Computed values

Within r2SCAN-L, Mn2NiGaN in P4/mmm is found to have a magnetization M of 0.76 μ_B/atom.
FeBr3 in R-3, No. 148 (P = 2 GPa) was studied in LDA+U, where its magnetization M equals 0.00 μ_B/atom.
Mn3NbZn8 in P3m1 (at 15 GPa) was studied in DFT-LDA (remark: doubtful: the result may owe much to the strain of another method's geometry), where its magnetization M equals 0.59 μ_B/atom.
When unstrained FeNi3 (Cu3Au type, Pm-3m) is measured, the saturation moment per atom is 1.2 μB (ordered, approximate). Within GAM, FeNi3 in Pmmn, No. 59 (-3% (001) biaxial strain) is found to have a magnetization M of 1.18 μ_B/atom.
Within HSE, CuMnO2 in P-1 (-2% uniaxial strain along [100]) is found to have a magnetization M of 0.00 μ_B/atom.
Within r²SCAN, NbCrN2 in Cm, No. 8 is found to have a magnetization M of 0.00 μ_B/atom.
Within r²SCAN, HgCrO2 in R-3m, No. 166 (parallel (FM) spin order) is found to have a magnetization M of 0.60 μ_B/atom.
Within PBEsol+U, MnCs3O4 in I-42m, No. 121 is found to have a magnetization M of 0.25 μ_B/atom.